dissociation of adsorbed MoO2I into adsorbed MoOI and O on Mo(110) by harmonic transition-state theory on optB88-vdW//rev-vdW-DF2 (remark: the same calculation in rev-vdW-DF2 missed its lab check on barriers; a bond is so stretched that an adsorbate may be little more than its pieces; the saddle has no imaginary mode on a rigid slab; an earlier saddle may be higher) → log10(k_f/s⁻¹) at 200 °C 9.9, log10(k_f/s⁻¹) at 300 °C 10.4, log10(k_f/s⁻¹) at 400 °C 10.7